rhombohedral SrAg2Ga (space group R-3m, no. 166), uniaxial strain ε = -0.8% along [1-100] by r²SCAN+D3(BJ)-ATM -> atomic volume 24 Å^3/atom